Computed values

- Cu2TaTiGe4 (P4mm, no. 99), neutral Ta on the Cu site, 32-atom cell: LDA density of states within about 0.4 eV of the Fermi energy 0.331 states/eV per atom